{"compound": "bare W(110) versus amorphous Si3N4 with surface densities of 4.3 nm⁻² NH2 and 4.3 nm⁻² NH", "system": "initial uptake of HfCl4 after the inhibitor acetylacetone (enol) (100 Pa; a full layer wherever it stays), precursor partial pressure 10 Pa", "method": "transition-state theory on optB88-vdW//r2SCAN+rVV10 (no better than guessing on published processes)", "remark": "r2SCAN+rVV10 missed its lab check on sticking probabilities; first steps on ideal surfaces, not a film's selectivity; one patch of a glass that a learned potential made; the limits are for a further step that takes 1 s or no time; the slab has a lower form; this approach missed its lab check on selectivity; uptake on Si3N4 may be too high; uptake on W(110) is rough", "lower limit of log10 r_uptake(W(110)) − log10 r_uptake(Si3N4) at 150 °C": -16.9, "lower limit of log10 r_uptake(W(110)) − log10 r_uptake(Si3N4) at 250 °C": 4.1, "lower limit of log10 r_uptake(W(110)) − log10 r_uptake(Si3N4) at 350 °C": 1.5, "log10(uptake rate on W(110) / uptake rate on Si3N4) at 150 °C, upper limit": 15.9, "log10(uptake rate on W(110) / uptake rate on Si3N4) at 250 °C, upper limit": 13.0, "log10(uptake rate on W(110) / uptake rate on Si3N4) at 350 °C, upper limit": 11.1}